Computed values

| Crystal | Symmetry | Case | experiment | Method | Remark | Result |
|---|---|---|---|---|---|---|
| ZrPd2Ag (110) surface | P4/mmm | 4.8 Å film | - | vdW-DF-cx | doubtful: it includes the strain energy of another functional's geometry | surface energy 1.66 J/m2 |
| Mg2VIn3S8 | R-3m | Cu_i (q = 0), 28-atom cell | - | TM | - | density of states within about 0.4 eV of the Fermi level 0.159 states/eV per atom; spin polarisation near the Fermi level 98.27 %; net spin moment of the cell 5 μB; largest spin moment on one atom 2.224 μB |
| Ba2ScZrO6 | Fm-3m | Hf substituting for Zr, 1 in 4 | - | MS0 | - | density of states within about 0.4 eV of the Fermi level 0.683 states/eV per atom |
| Hf2GeSiO8 | Cmm2 | In_Si, 1 in 4 | - | r2SCAN+D3(BJ)-ATM | - | calculated widest gap near the Fermi level 3.440 eV; calculated gap between filled and empty levels 0.000 eV |
| SrCuMnTe3 (010) surface | P21/m | 8.3 Å film | - | HSE06 | - | work function 4.80 eV |
| Mo3Se4 | R-3 | N substituting for Se (3-fold site), 1 in 16 | undoped Mo3Se4 (Chevrel phase, R-3): band gap = 0 eV (a metal, no gap) | HSE06 | - | calculated widest gap near the Fermi level 0.919 eV; calculated gap between filled and empty levels 0.000 eV |
| CaY5Ru4 | P4/mmm | (101) surface, 10.0 Å film | - | HSE06 | - | work function 3.23 eV |
| VCuGa2 | P4/mmm | Ga_V (q = 0), 32-atom cell, from the pure elements | - | PBEsol | - | formation energy 2.29 eV |
| Sc3S4 | Cmmm | P_S (4-fold site), 12.5% P | - | WC | - | density of states within about 0.4 eV of the Fermi level 0.187 states/eV per atom |
| Ti7CN6 | C2/m | V_Ti (q = 0) (site 1 of 4), 42-atom cell, from the pure elements | - | LDA | doubtful: it includes the strain energy of another functional's geometry | formation energy 5.31 eV |
| In8P3Sb5 | Cm | Zn substituting for In (site 5 of 8), 1 in 24 | - | r2SCAN | - | calculated gap between filled and empty levels 0.000 eV |
| Ag7In6 | R-3m | - | - | PBEsol | - | volume 20.0 Å³/atom |
| Rb2PdO2 (010) surface | Cmc21 | 22.3 Å film | - | SevenNet-0 (machine-learned potential) | - | surface energy 0.35 J/m2 |
| Mg2AgInS4 | Cm | V_Mg (q = 0) (site 2 of 2), 32-atom cell, from the pure elements | - | PBEsol | - | formation energy 4.72 eV |
| KCdAs | P4/nmm | (100) surface, 9.0 Å film | - | PBEsol | - | electron affinity 2.95 eV |
| rubidium ozonide (001) surface | P21/c | 3.7 Å film | - | r2SCAN | - | ionization energy 4.18 eV |
| MgTi5Ni6 | C2/m | Ta_Ti (site 2 of 3), 1 in 10 | - | BEEF-vdW | - | density of states within about 0.4 eV of the Fermi level 1.077 states/eV per atom |
| Y2Ir4NiGa3 | C222 | Au_Ir (site 1 of 3), 1 in 12 | - | PBEsol | - | density of states within about 0.4 eV of the Fermi level 0.631 states/eV per atom |
| Cs2AgCl | Cmcm | - | - | r2SCAN | - | lattice constant a 5.095 Å; lattice constant b 28.14 Å; lattice constant c 4.984 Å; density 3.803 g/cm³; mean distance to the nearest neighbour 3.310 Å; shortest distance between two atoms 2.870 Å |
| VZn5Pt3 | Imm2 | - | - | r2SCAN | - | density of states within about 0.4 eV of the Fermi level 0.469 states/eV per atom; spin polarisation near the Fermi level 27.94 %; largest spin moment on one atom 1.988 μB |
| Au2Ag3 | R-3m | - | - | PBEsol | - | volume 16.8 Å³/atom |
| ZrBrCl | - | neutral Br-on-Cl antisite in a sheet, 36-atom cell | - | HSE06 | - | height between the outermost atoms 3.734 Å; mean outward shift of the defect site's first shell of neighbours -0.002 Å; largest shift of a host atom 0.035 Å |
| Ta5VC3 | P3m1 | - | - | PBEsol+DMFT | - | largest lasting moment of a d shell in the paramagnet 0.155 μB; largest instantaneous moment of a d shell 1.780 μB |
| YTaN2O (010) surface | Pmc21 | 6.1 Å film | - | vdW-DF3-opt2 | - | electron affinity 3.82 eV |